[PBE] InGaNAs (space group #160), neutral As_{In} defect, 28-site supercell: average outward relaxation of the first-neighbor shell around the defect = 0.018 Å, maximum change in position of a host atom = 0.149 Å
[PBE+D3(BJ)] 1T-TaS2, isolated sheet, 2 ML: cleavage energy E_cl = 0.6 J/m²
[PBE] GeSc2Se4 (space group I-4m2): hole conductivity effective mass (directional harmonic mean) = 0.524 m_0
[PBEsol] CoFe (space group #65), (100) surface, 5.6 Å thin film: specific surface energy = 2.9 J/m²